First-principles data

Sb substituting for Mo in HfMoO4 (I41/amd) (1 in 4) was studied in HSE06 (remark: doubtful: it includes the strain energy of another functional's geometry), where its energy of substitution equals 2.99 eV.
Hf(Zr) in lead zirconate (PbZrO3) (Pbam) (1 in 8) was studied in LDA (remark: doubtful: it includes the strain energy of another functional's geometry), where its energy of substitution equals -0.41 eV.